Task: estimate the r2SCAN+rVV10 result for C₈H₁₅ClN₄O₃ in P1̄, no. 2.
Answer: calculated least direct gap 2.56 eV

Task: estimate the HSE06 result for Cr2Ti3V(PO4)6 in P1.
Answer: calculated least direct gap 1.64 eV